Computed values

| formula | space group | theory | calculated band gap [eV] |
|---|---|---|---|
| PtCu5Al2 | R-3m | PBE | 0.0 |